First-principles data

AgBaF6Zn [#5]
functional: DFT-r2SCAN
magnetisation μ0M: 0.077 T

Al2Hf2NiPd3 [#156]
functional: DFT-r2SCAN
number of 5d electrons per hafnium atom in filled states: 2.8
mean energy of the filled hafnium 5d states measured from the Fermi level: -2.58 eV
number of 3d electrons per nickel atom in filled states: 8.8
mean energy of the filled nickel 3d states measured from the Fermi level: -1.99 eV
number of 4d electrons per palladium atom in filled states: 9.2
mean energy of the filled palladium 4d states measured from the Fermi level: -4.00 eV

CePtSi2 [#63]
functional: DFT-r2SCAN
average Ce Bader charge: 1.54 e
average Pt Bader charge: -2.05 e
average Si Bader charge: 0.25 e

Fe2Ge2La [#139]
functional: DFT-r2SCAN
number of 4s electrons per germanium atom in filled states: 1.4
mean energy of the filled germanium 4s states measured from the Fermi level: -8.92 eV
number of 4p electrons per germanium atom in filled states: 3.2
mean energy of the filled germanium 4p states measured from the Fermi level: -2.93 eV

GdBiTe3 [R3m]
functional: r2SCAN+rVV10 shifted to the HSE06 gap
long-wavelength refractive index: 3.72
electronic dielectric constant: 13.8
refractive index n (λ = 589 nm): 4.78
long-wavelength Δn: 0.177
birefringence Δn at 589 nm: 0.278
direct absorption onset at α = 1 μm⁻¹: 1.42 eV

Sc3Rh3Ga8 [Immm]
functional: DFT-r2SCAN
Drude plasma frequency: 3.09 eV
√⟨v_F²⟩: 3.56 ×10⁵ m/s
ρλ: 20.3 ×10⁻¹⁶ Ω m²
ħω_p,min: 2.52 eV
maximum Drude plasma frequency: 3.34 eV
best-axis ρλ: 18.0 ×10⁻¹⁶ Ω m²

ordered Cs0.2Na0.8Br [#12]
functional: r2SCAN+rVV10
distance between the nearest sodium and bromine atoms: 2.86 Å
distance between the nearest cesium and bromine atoms: 3.49 Å

Mn(H2PO4)2·4H2O [#2]
functional: r2SCAN+U+rVV10
magnetization M: 0.0 μB/atom

LaMg2Ga2 [I4/mmm]
functional: DFT-r2SCAN
bulk modulus B: 59 GPa

AsBaO6Te [#149]
functional: DFT-r2SCAN
net spin magnetic moment including spin–orbit interaction: 0.62 μB per formula unit

CFLa [#12]
functional: DFT-r2SCAN
Vzz at the F nucleus: 0.84 ×10²¹ V/m²
ηQ(F): 0.26

Fe4PtV [#216]
functional: DFT-r2SCAN
CIELAB lightness L*: 81
a*: -1
CIELAB b*: 1
C* (CIELAB color): 2

CaLaSe2 [#141]
functional: r2SCAN+rVV10
Bader volume averaged over Ca sites: 14.1 Å3
Bader volume averaged over La sites: 23.2 Å3
Bader volume averaged over Se sites: 35.4 Å3

TiNb2Te6 [C2/m]
functional: r2SCAN+rVV10
Fermi-level DOS including spin-orbit effects: 0.50 per eV per atom

InPt3 [#194]
functional: DFT-r2SCAN
reflectivity (450 nm): 61 %
reflectivity (550 nm): 64 %
reflectivity (633 nm): 62 %
reflectivity (650 nm): 62 %

K3NpPm3S8 [#166]
functional: r2SCAN+rVV10 shifted to the HSE06 gap
remark: 4f levels left out
direct absorption onset at α = 1 μm⁻¹: 3.42 eV
theoretical optical absorption onset relative to Eg: 0.44 eV
direct absorption onset at α = 10 μm⁻¹: 4.22 eV
α at 589 nm (direct transitions only): 0.00 per μm
ideal PCE at 0.5 μm absorber thickness (direct transitions only): 0.8 %

GeY [#63]
functional: DFT-r2SCAN
ρ × λ (worst axis): 32.0 ×10⁻¹⁶ Ω m²
transport spin polarization Pt: -4 %

F6HfIn2 [#164]
functional: r2SCAN with spin–orbit coupling
spin-orbit-induced spin splitting in the valence band: 0.00 meV
spin-splitting coefficient αVB: 0.00 eV Å
magnitude of the conduction-band spin splitting: 0.00 meV
k-linear conduction-band spin-splitting coefficient: 0.00 eV Å

BiPt4Te8 [#166]
functional: r2SCAN+rVV10
6s-projected local density of states at the Fermi level per eV per bismuth atom: 0.034
6p-projected local density of states at the Fermi level per eV per bismuth atom: 0.87
5d-projected local density of states at the Fermi level per eV per platinum atom: 0.28
5s-projected local density of states at the Fermi level per eV per tellurium atom: 0.035
5p-projected local density of states at the Fermi level per eV per tellurium atom: 0.27

potassium iodate [#161]
functional: DFT-r2SCAN
I quadrupolar coupling constant CQ (absolute value): 888 MHz
highest I NQR frequency: 266 MHz
Vzz at the O nucleus: 14.1 ×10²¹ V/m²
ηQ(O): 0.07
O quadrupolar coupling constant CQ (absolute value): 8.71 MHz
highest O NQR frequency: 2.61 MHz

CsI6Tl2Y [#146]
functional: r2SCAN+rVV10
number of 5p electrons per iodine atom in filled states: 5.4
occupied I 5p band center relative to the valence band maximum: -1.52 eV

FeLiO6Sm2 [#148]
functional: r2SCAN+U
average electron effective mass: 3.40 m_0

NbRuRhSn [I-4m2]
functional: DFT-r2SCAN
density of states at the Fermi level: 0.36 per eV per atom

Mn3F8·12H2O [#2]
functional: r2SCAN+U+rVV10
magnetization M: 0.3 μB/atom